formula, case, method, remark, shortest bond length Hf-O [Å], longest bond length Hf-O [Å], bond length Hf-N (to the adsorbate) [Å]
amorphous HfO2 with a surface OH density of 6.7 nm⁻², "surface Hf atom (bonded to 6 O, and to N of the adsorbate; 3.2 Å below the adsorbate-free surface's top heavy atom) beside intact adsorbed NH3, surface coverage 0.84 nm⁻²", r2SCAN+rVV10, "one small patch, and a learned potential made the glass", 2.01, 2.26, 2.42